First-principles data

Calculations on Nd4N3S in Pm-3m with a learned potential, Reuss's bound at 300 K, on a structure that the potential relaxed and DFT didn't yield a Reuss bulk modulus at 300 K from a machine-learning interatomic potential of 122.1 GPa.
With a learned potential, on a structure that the potential relaxed and DFT didn't, we obtain for RhAlSi in F$\bar{4}$3m a volume of the MLFF-optimized structure without DFT optimization of 15.45 Å3/atom, a MLFF formation energy E$_{form}$ of the MLFF-optimised structure without DFT re-optimisation of -0.596 eV atom⁻¹ and an energy relative to competing phases from a machine-learning potential, on a geometry optimized with the potential but not with DFT of 165 meV per atom.
With r2SCAN, of the electrons alone, at long wavelengths, we obtain for Sr2DyNbO6 in P21/c an index of refraction of 2.063 and a birefringence δ of 0.010.
With r2SCAN+rVV10, we obtain for NaLiGa$_2$S$_4$ in I$\bar{4}$ a compression modulus of 44 GPa.
Calculations on TbTaOs2 in Fm-3m with r²SCAN yield a ΔH$_f$ of -0.23 eV atom⁻¹.
Calculations on KP$_2$N$_3$F$_2$ in Pmn2$_1$ with r²SCAN yield a ΔH$_f$ of -1.51 eV atom⁻¹.
With r²SCAN, we obtain for zinc-blende GaP in F-43m (temperature: 300, carriers: holes, doping: 19) a polar optical phonon scattering rate of holes in the pure crystal at 300 K of 13.3 per ps, a high-frequency dielectric constant ε$_∞$ used in the AMSET calculation of 9.4, an ε$_{static}$ as supplied to AMSET of 11.4, an effective polar-mode energy E$_{po}$ of 49 meV and a P-wave modulus M as provided to AMSET of 165 GPa.
With HSE06, we obtain for TlAgMgCl$_6$ in P312 a calculated band gap of 2.13 eV.